Computed values

## trigonal intermetallic Pt2Al3 [P-3m1], (10-10) facet
r²SCAN results
specific surface energy: 1.62 J/m²

## Cs2LiCuTe2 [Ibam], (010) surface
r²SCAN+rVV10 results
ionisation potential from a semi-local functional: 1.71 eV
semi-local DFT electron affinity (EA): 0.28 eV

## hexagonal CuTaSe2 (copper tantalum selenide) [P63mc]
r²SCAN+rVV10 results
theoretical density: 9.07 g/cc
energy relative to the most stable decomposition products: 99 meV/atom
cohesive energy: 5.07 eV atom⁻¹

## NbSbO4 [C2/c]
r²SCAN results
formation energy: -2.20 eV atom⁻¹